DFT results

Formula, Space group, Theory, Result
Cd6ZnS3Te4, R3m, Stillinger-Weber (force field), minimum optical phonon frequency ω_min at the Γ point (imaginary modes negative) 25.81 cm-1
silver sulfide AgS, "C2/c, No. 15", PET-MAD-S 1.6 (machine-learned potential), V/N 21 A^3/atom